Simulation summary

PBEsol gives tetragonal MgHg2ZnTe4 [I-4] a formation energy of -0.4 eV per atom.